amorphous SiO2 surface bearing 4.1 OH groups per nm², inhibitor layer of pinacolborane (bound by HBpin + H* → BC6H12O2* + H2), 1.45 nm² surface unit cell; optB88-vdW//r2SCAN+rVV10 (remark: r2SCAN+rVV10 missed its lab check on layers' densities and losses; one patch of a glass that a learned potential made; sensitive to the site; the slab has a lower form; this layer may not form); saturation coverage (until sites run out or further molecules gain over 1.0 eV less than the first) 2.8 molecules per nm²